Calculated properties

cubic ordered TiRhSb$_{0.75}$As$_{0.25}$ (space group P$\bar{4}$3m)
functional: SOGGA
ΔH$_{f}$: -0.84 eV atom⁻¹

tetragonal FePt$_{2}$Zn (space group P4/mmm)
functional: BLYP
remark: doubtful: it includes the strain energy of another functional's geometry
ΔH$_{f}$: -0.37 eV atom⁻¹